When the (110) face of orthorhombic ZrO2 in Pca21 (slab thickness = 10.9 Å) is calculated with r2SCAN+D3(BJ)-ATM, the ionization potential is 5.86 eV.